GGA-PBEsol run on cubic Cd3MgBa4 [Im-3m, #229] finished: aggregate compressional wave velocity V_P = 2.758 km s⁻¹, polycrystalline transverse sound velocity = 1.580 km s⁻¹, θ_D from elastic constants = 157.8 K
GGA-PBEsol run on rhombohedral Pt5NiAl9 [R3, #146] finished: aggregate compressional wave velocity V_P = 5.434 km s⁻¹, polycrystalline transverse sound velocity = 2.982 km s⁻¹, θ_D from elastic constants = 396.8 K
GGA-PBEsol run on orthorhombic Al3Rh3Ir2CoTi3 [Imm2, #44] finished: aggregate compressional wave velocity V_P = 6.063 km s⁻¹, polycrystalline transverse sound velocity = 3.258 km s⁻¹, θ_D from elastic constants = 453.3 K
GGA-PBEsol run on orthorhombic Ag4Pd4CaSr3 [Pmm2, #25] finished: aggregate compressional wave velocity V_P = 3.955 km s⁻¹, polycrystalline transverse sound velocity = 2.031 km s⁻¹, θ_D from elastic constants = 247.0 K